crystal	space group	system	experimental value	theory	remark	result
Ce4AuAgCu2	Pmmm, #47	-	-	PET-OMat-S (machine-learned potential)	-	bulk modulus 66 GPa
ordered In0.5Ga0.5N	Pmc2_1, #26	under uniaxial strain of +0.75% in the [010] direction	-	DFT (PBEsol)	-	volume 13 Å³ per atom
fluorite CdF2	Fm-3m, #225	under uniaxial strain of -4.5% in the [110] direction	unstrained CdF2 (Fm-3m): electron mass 0.4 m_e	PBEsol+SOC	-	mean electron mass 0.37 electron masses
PtCoAl2	P4/mmm, #123	-	-	SevenNet-0 (machine-learned potential)	without LO-TO splitting	top optical phonon 347 cm⁻¹